First-principles data

GGA-PBEsol run on Na6CS (P-6m2) finished: DOS near E_F (about ±0.2 eV) = 0.228 states/eV per atom
LAK run on MoNbN2 (P-3m1), +1% isotropic strain within the (10-10) plane finished: DOS near E_F (about ±0.2 eV) = 0.383 states/eV per atom, avg. Fermi velocity v_F = 6.101 10⁵ m/s
optB86b-vdW run on Nb3Ta2N5 (C2/m) finished: DOS near E_F (about ±0.2 eV) = 0.364 states/eV per atom
GGA-PBE run on InBP2 (P3m1), on the lattice of GaBP2 finished: DOS near E_F (about ±0.2 eV) = 0.161 states/eV per atom, avg. Fermi velocity v_F = 3.426 10⁵ m/s
WC run on KLaSn2Se6 (P4/mmm) finished: DOS near E_F (about ±0.2 eV) = 0.287 states/eV per atom
GGA-PBE run on Ge (P63/mmc) finished: DOS near E_F (about ±0.2 eV) = 0.462 states/eV per atom
PW91 run on Al4NiPt3 (R3) (remark: doubtful) finished: DOS near E_F (about ±0.2 eV) = 0.194 states/eV per atom
r²SCAN run on TaP (P-6m2), -2.25% isotropic strain within the (11-20) plane finished: DOS near E_F (about ±0.2 eV) = 0.145 states/eV per atom, elastic strain energy = 21.49 meV/atom, direction-averaged in-plane stress σ_ip (positive for tension) = -9.363 GPa